With optB88-vdW, we obtain for CdI2-type hafnium diselenide (sheared by +3% between the [11-20] and [0001] axes) a lowest optical phonon at the zone centre (negative if imaginary) of 87.83 cm⁻¹.
Calculations on AgVOSe (Pmm2) with DFT (PBEsol) yield a volume of 17.8 Å³/atom.